When a neutral H interstitial in Al4As3P (P-43m) (32-atom cell, from the pure elements) is calculated with PBE (remark: doubtful: it includes the strain energy of another functional's geometry), the formation energy is 2.11 eV.
We ran PBE on a neutral C interstitial in TiVI6 (P-31m) (24-atom cell, from the pure elements) (remark: doubtful: it includes the strain energy of another functional's geometry) and found that its formation energy is 3.28 eV.